DFT results

According to r2SCAN meta-GGA, ScMn6Sn2Ge4 (P6/mmm) has a states at the Fermi level per eV per atom of its element (Sc 3d) of 0.38, a states at the Fermi level per eV per atom of its element (Mn 3d) of 0.51, a states at the Fermi level per eV per atom of its element (Sn 5s) of 0.011, a states at the Fermi level per eV per atom of its element (Sn 5p) of 0.23, a states at the Fermi level per eV per atom of its element (Ge 4s) of 0.024 and a states at the Fermi level per eV per atom of its element (Ge 4p) of 0.14.